Simulation summary

[r2SCAN + spin-orbit coupling] Fe-Pt compound Fe₅Pt (Cmmm, #65): orbital moments (spins along b, Pt) = 0.119 μB, orbital moments (spins along c, Pt) = 0.128 μB
[r2SCAN + spin-orbit coupling] barium cobalt nitride (BaCo₂N₂) (I4/mcm, #140): orbital moments (spins along b, Co) = 0.029 μB, orbital moments (spins along c, Co) = 0.020 μB
[r2SCAN + spin-orbit coupling] barium manganese zirconium oxide (Ba₃Mn₂ZrO₉) (P6₃/mmc, #194): orbital moments (spins along c, Mn) = -0.013 μB, orbital moments (spins along a, Mn) = -0.014 μB
[r2SCAN + spin-orbit coupling] Co-Pt compound Co₅Pt (Cm, #8): orbital moments (spins along [2 0 −1], Pt) = 0.085 μB, orbital moments (spins along [0.35 0 1], Pt) = 0.088 μB
[r2SCAN + spin-orbit coupling] strontium chromium tin fluoride (SrCrSn₂F₈) (Pmmm, #47): orbital moments (spins along c, Cr) = -0.011 μB
[r2SCAN + spin-orbit coupling] CsCrP2S7 (C2): orbital moments (spins along [1 0 0.44], Cr) = -0.018 μB, orbital moments (spins along b, Cr) = -0.017 μB
[r2SCAN + spin-orbit coupling] RbAg₂FeV₂O₈ (P-3, #147): orbital moments (spins along [0.03 0.02 1], Fe) = 0.013 μB, orbital moments (spins along [1 0 −0.01], Fe) = 0.016 μB
[r2SCAN + spin-orbit coupling] Sc-Mn-Ru compound Sc₄MnRu₅ (P4/mmm, #123): orbital moments (spins along b, Mn) = 0.027 μB, orbital moments (spins along a, Mn) = 0.028 μB